{"compound": "H-terminated Si(100)-(2×1) with one H per dimer atom", "system": "reaction Si-H* + MgCp2 → Si-C5H5* + MgH(C5H5) (ligand's swap with surface hydrogen), A_cell = 1.18 nm²", "method": "transition-state theory on r2SCAN+rVV10", "remark": "not checked against measurements", "log10 of the rate constant of crossing the barrier in s⁻¹ (from the adsorbed state, 100 °C)": -8.5, "log10 of the rate constant of crossing the barrier in s⁻¹ (from the adsorbed state, 200 °C)": -4.0, "log10 of the rate constant of crossing the barrier in s⁻¹ (from the adsorbed state, 300 °C)": -1.0, "log10 of the rate constant of crossing the barrier in s⁻¹ (from the adsorbed state, 400 °C)": 1.0}
{"compound": "SiO2 (amorphous, OH coverage 4.1 nm⁻²)", "system": "reaction (O)2Si(SiCl3)Cl* + H2O → (O)2Si(SiCl3)(OH)* + HCl (co-reactant's ligand exchange; following O-H* + Si2Cl6 → O-Si(SiCl3)Cl2* + HCl and then O-H* + O-Si(SiCl3)Cl2* → (O)2Si(SiCl3)Cl* + HCl; the grafted Si is bonded to two O of the surface; SiCl3 = trichlorosilyl), A_cell = 1.45 nm²", "method": "transition-state theory on rev-vdW-DF2//r2SCAN+rVV10", "remark": "r2SCAN+rVV10 missed its lab check on barriers; a higher saddle may lie on the way; one patch of a glass that a learned potential made", "log10 of the rate constant of crossing the barrier in s⁻¹ (from the adsorbed state, 300 °C)": 5.3, "log10 of the rate constant of crossing the barrier in s⁻¹ (from the adsorbed state, 400 °C)": 6.1}